DFT results

BLYP run on Sc3GaAl2N6 in Cm, under uniaxial strain of +0.8% in the [001] direction finished: conduction-band effective mass = 0.85 m_e